Simulation summary

- FeNi$_2$Cd$_3$ [Fd$\bar{3}$m]: PBE net moment 0.6 μB per atom
- c-BN: GW (G0W0 from LDA) computed band gap 6.3 eV [experiment: band gap = 6.1 eV (cubic)]
- Al$_3$PAs$_2$ [Imm2]: PBE volume 23 Å³ per atom
- Co$_3$NiSi$_4$ [R3], +1.2% uniaxial strain along [0001]: LDA volume 11 Å³ per atom
- LaFeBi [Pnma]: PBE lattice constant a 7.847 Å, lattice constant b 4.860 Å, lattice constant c 7.852 Å
- Ca$_2$ZrTiO$_6$ [Amm2]: PBEsol (remark: without LO-TO splitting) top optical phonon 800 cm⁻¹
- WS$_3$ [Pm$\bar{3}$m], -1.2% biaxial strain in the (111) plane: GFN1-xTB (tight binding) (remark: without LO-TO splitting) top optical phonon 452 cm⁻¹
- CoZnO2 [Cm], -3% biaxial strain in the (001) plane, other dimensions held: PBEsol net moment 0.7 μB per atom
- Fe$_3$NiN [Pm$\bar{3}$m]: PBEsol spin polarisation near the Fermi level -44.66 %, largest spin moment on one atom 2.269 μB
- InS [P6$_3$mc]: LDA hole mass (harmonic mean over directions) 0.191 m_e
- wurtzite ZnSe: PBEsol shear modulus (Hill average) 28.05 GPa, Young's modulus (Hill average) 73.50 GPa, elastic constant C11 104.8 GPa, elastic constant C12 49.70 GPa, elastic constant C13 37.33 GPa [experiment: ZnSe (F-43m): shear modulus = 29 GPa (polycrystal, 298 K), Young's modulus = 70.3 GPa (polycrystal, CVD material)]
- ScNbNi2 [Pm], -2.4% uniaxial strain along [100]: PET-OMat-S (machine-learned potential) volume 15 Å³ per atom
- PtInSn [Pmmn]: PBEsol lattice constant a 4.533 Å, lattice constant b 4.541 Å, lattice constant c 12.75 Å, density 10.84 g/cm³, mean distance to the nearest neighbour 2.754 Å
- In$_2$YAl$_3$N$_6$ [Cm]: PET-OMat-S (machine-learned potential) volume 13 Å³ per atom
- ZnInGaTe$_4$ [C2], -3% biaxial strain in the (001) plane: r2SCAN (remark: doubtful) mean electron mass 0.24 electron masses
- Mn$_3$Co$_6$Ga$_2$Si [I4/mmm], -0.5% biaxial strain in the (001) plane: MACE-MPA-0 (machine-learned potential) volume 12 Å³ per atom